formula	theory	shortest adsorbate-to-substrate C–Rh bond distance [Å]	longest carbon-carbon bond length in the adsorbate [Å]
Rh(111) with adsorbed CHCHCHCCHC	rev-vdW-DF2	1.96	1.46